TaNb3N4O4 (space group Cm) by DFT (PBEsol) → alloy formation enthalpy from the C2/m parent compounds TaNO and NbNO 4.037 meV atom⁻¹